Calculations on the band of the antisymmetric C-H stretch of CH3 bonded to Si (4 modes per cell) at the reacting site after the step O-H* + SiMe3(OEt) → O-SiMe2(OEt)* + CH4 on alpha-cristobalite SiO₂ (101) surface carrying 4.9 × 10¹⁴ single silanols/cm² (1.6 nm² supercell) with GGA-PBEsol (remark: such values missed their lab check in r2SCAN+rVV10; the product may have lower forms) yield an intensity-weighted ⟨ν̃_harm⟩ of 3043 1/cm.